Compound & Space group & Case & Theory & Remark & Result \\
\hline
Ti$_{3}$Hf$_{2}$C$_{2}$N$_{3}$ & R3m, No. 160 & +2.4% (0001) biaxial strain & r²SCAN & - & density of states within about 0.2 eV of the Fermi energy 0.280 states/eV per atom; strain energy per atom 22.13 meV atom⁻¹; ⟨σ$_{∥}$⟩ (tension positive) 13.43 GPa \\
B2 RuAl & Pm-3m & -1.2% biaxial strain in the (001) plane & WC & - & density of states within about 0.2 eV of the Fermi energy 0.755 states/eV per atom; average Fermi velocity 5.763 10⁵ m/s \\
HfTa$_{2}$C$_{3}$ & I4/mmm, No. 139 & +0.8% axial strain in the [100] direction & r²SCAN & - & density of states within about 0.2 eV of the Fermi energy 0.272 states/eV per atom \\
cubic BaFeO$_{3}$ & Pm-3m, No. 221 & - & PW91 & - & density of states within about 0.2 eV of the Fermi energy 0.230 states/eV per atom; spin polarization near the Fermi level -23.42 %; max. atomic spin moment m$_{s}$ 2.803 μB \\
MgCuZn & Imma & +2% uniaxial strain along [100] & PBEsol & - & density of states within about 0.2 eV of the Fermi energy 0.245 states/eV per atom; σ (uniaxial, tension positive) 3.007 GPa \\
Hf$_{4}$TaC$_{5}$ & R-3m, No. 166 & - & PBEsol & - & density of states within about 0.2 eV of the Fermi energy 0.211 states/eV per atom \\
TiPS$_{3}$ & R-3, No. 148 & - & PBE+D3(BJ) & - & density of states within about 0.2 eV of the Fermi energy 0.462 states/eV per atom; spin polarization near the Fermi level 5.96 %; max. atomic spin moment m$_{s}$ 0.501 μB \\
Fe$_{6}$PtAu & P4/mmm, No. 123 & +1.5% axial strain in the [110] direction & r²SCAN & - & density of states within about 0.2 eV of the Fermi energy 0.901 states/eV per atom; spin polarization near the Fermi level -71.65 %; max. atomic spin moment m$_{s}$ 2.983 μB \\
RhNiAl$_{2}$ & P4/mmm, No. 123 & P = 1.5 GPa & PBE & - & density of states within about 0.2 eV of the Fermi energy 0.432 states/eV per atom; average Fermi velocity 4.688 10⁵ m/s \\
LuYNi$_{4}$Si$_{4}$ & C2/m, No. 12 & - & PBEsol & - & density of states within about 0.2 eV of the Fermi energy 0.603 states/eV per atom \\
B19 MoIr & Pmma, No. 51 & +2% [010] uniaxial strain, lateral dimensions fixed & PBEsol & - & density of states within about 0.2 eV of the Fermi energy 0.686 states/eV per atom; average Fermi velocity 5.581 10⁵ m/s; strain energy per atom 11.14 meV atom⁻¹; σ (uniaxial, tension positive) 11.95 GPa \\
CoNiSi$_{4}$ & P4/mmm, No. 123 & - & r2SCAN+rVV10 & - & density of states within about 0.2 eV of the Fermi energy 0.166 states/eV per atom \\
TaMoCo$_{4}$Ni$_{2}$ & Amm2, No. 38 & - & LDA & - & density of states within about 0.2 eV of the Fermi energy 0.868 states/eV per atom; spin polarization near the Fermi level -21.56 %; max. atomic spin moment m$_{s}$ 0.149 μB \\
δ2-MoN & - & +1.5% axial strain in the [11-20] direction & PBE & - & density of states within about 0.2 eV of the Fermi energy 0.468 states/eV per atom; average Fermi velocity 6.873 10⁵ m/s; strain energy per atom 2.989 meV atom⁻¹; σ (uniaxial, tension positive) 6.512 GPa \\
Ta$_{2}$Si$_{3}$C$_{3}$Sn$_{2}$ & R3m, No. 160 & - & rev-vdW-DF2 & - & density of states within about 0.2 eV of the Fermi energy 0.544 states/eV per atom \\
MoPBr & P-6m2, No. 187 & - & PBE+D3(BJ) & - & density of states within about 0.2 eV of the Fermi energy 0.888 states/eV per atom \\
W$_{3}$Ru & P2/m, No. 10 & - & PBEsol & - & density of states within about 0.2 eV of the Fermi energy 0.850 states/eV per atom; average Fermi velocity 4.549 10⁵ m/s \\
AgAl & R-3m & +2.4% biaxial strain in the (0001) plane, other dimensions held & PBE & - & density of states within about 0.2 eV of the Fermi energy 0.353 states/eV per atom; average Fermi velocity 10.23 10⁵ m/s \\
Hg$_{3}$Se$_{2}$Te & P-3m1, No. 164 & - & PBE & doubtful & density of states within about 0.2 eV of the Fermi energy 0.482 states/eV per atom \\
Cu2AuSn & F-43m & - & RPBE & - & density of states within about 0.2 eV of the Fermi energy 0.235 states/eV per atom; average Fermi velocity 11.12 10⁵ m/s \\
Ru$_{3}$Pt & Imm2, No. 44 & +0.75% (001) biaxial strain & PBEsol & - & density of states within about 0.2 eV of the Fermi energy 1.086 states/eV per atom; average Fermi velocity 3.907 10⁵ m/s; strain energy per atom 3.074 meV atom⁻¹; ⟨σ$_{∥}$⟩ (tension positive) 4.753 GPa \\
CoNi$_{3}$Ge$_{2}$Si$_{2}$ & Pm, No. 6 & - & PBEsol & - & density of states within about 0.2 eV of the Fermi energy 0.303 states/eV per atom \\
Co$_{2}$BeGa & Fm-3m, No. 225 & lattice fixed to that of Co$_{2}$MnGa & PBE & doubtful & density of states within about 0.2 eV of the Fermi energy 0.525 states/eV per atom \\
β-Zr & Im-3m & - & SCAN & - & density of states within about 0.2 eV of the Fermi energy 1.676 states/eV per atom; average Fermi velocity 4.058 10⁵ m/s \\
Ti$_{2}$V$_{2}$Si$_{3}$Pd & Pm, No. 6 & -1% axial strain in the [001] direction & AM05 & - & density of states within about 0.2 eV of the Fermi energy 0.751 states/eV per atom \\
Mo$_{2}$IrCo & P3m1, No. 156 & - & r²SCAN & doubtful: the average over energy may be far from the value at the Fermi level itself, and can even change the other way & density of states within about 0.2 eV of the Fermi energy 0.813 states/eV per atom \\
Pt$_{3}$NiGeSi$_{3}$ & Pm, No. 6 & +3% axial strain in the [001] direction & LDA & - & density of states within about 0.2 eV of the Fermi energy 0.315 states/eV per atom \\
Pd$_{2}$Ni$_{2}$GeSi$_{3}$ & Pm, No. 6 & +0.75% (001) biaxial strain & PBE & - & density of states within about 0.2 eV of the Fermi energy 0.317 states/eV per atom \\
MoPt & P-6m2, No. 187 & - & PBEsol & - & density of states within about 0.2 eV of the Fermi energy 0.757 states/eV per atom; average Fermi velocity 5.665 10⁵ m/s \\
Fe3AlH & Pm-3m & -2.4% uniaxial strain along [110] & r²SCAN & - & density of states within about 0.2 eV of the Fermi energy 0.493 states/eV per atom; spin polarization near the Fermi level -30.92 %; max. atomic spin moment m$_{s}$ 2.418 μB \\
HfTaVN$_{3}$ & P3m1, No. 156 & lattice fixed to that of HfTaNbN$_{3}$ & r²SCAN & - & density of states within about 0.2 eV of the Fermi energy 0.598 states/eV per atom \\
ZrMoSe$_{3}$Te & P3m1, No. 156 & -1.6% (0001) biaxial strain & rev-vdW-DF2 & - & density of states within about 0.2 eV of the Fermi energy 0.614 states/eV per atom; strain energy per atom 4.542 meV atom⁻¹; ⟨σ$_{∥}$⟩ (tension positive) -1.803 GPa \\